First-principles data

| Compound | Space group | Theory | r2SCAN orbital moment on the atom with the largest magnetic moment [Bohr magnetons] |
|---|---|---|---|
| lanthanum manganese nitride (La$_{3}$Mn$_{2}$N$_{6}$) | #139 | r2SCAN with spin-orbit coupling in second variation | -0.010 |